First-principles data

Compound & Symmetry & Case & Functional & Remark & Result \\
\hline
ZrPt3B & Pm-3m & - & MACE-MPA-0 (machine-learned potential) & without LO-TO splitting & maximum zone-center phonon frequency (no LO-TO splitting) 488 cm-1 \\
In$_2$Fr$_2$I$_3$Br & Pm, no. 6 & - & DFT-PBEsol & - & electron band mass 0.41 mₑ \\
FeAlB$_2$O$_6$ & R$\bar{3}$, no. 148 & - & r2SCAN+rVV10 & not the ground state & maximum local spin moment 4.138 μB \\
InP (indium phosphide) & - & shear strain of +1.8% between the [001] and [110] directions & hybrid DFT (HSE06) & - & lowest q = 0 optical phonon frequency ν$_{opt}$ (minus sign if imaginary) 298.4 cm-1 \\
orthorhombic IrMo$_{3}$Nb$_{3}$Ru & No. 25 & - & DFT (r2SCAN) & - & cell parameter a 5.051 angstrom; cell parameter along the b axis 5.059 angstrom; unit cell dimension c 5.045 angstrom; D$_{calc}$ 11.07 g/cm^3; mean nearest-neighbor separation 2.595 angstrom \\
GaZnPdRh & F$\bar{4}$3m, no. 216 & - & MACE-MPA-0 (machine-learned potential) & - & bulk elastic modulus 160 GPa \\
Zn$_3$Ni$_2$CoZr$_3$ & P$\bar{6}$2m, no. 189 & - & PET-OMat-S (machine-learned potential) & - & mean atomic volume 16 A^3/atom \\
SnHgAg$_2$S$_2$Te$_2$ & Fmm2, no. 42 & - & hybrid DFT (HSE06) & - & electron band mass 0.08 mₑ \\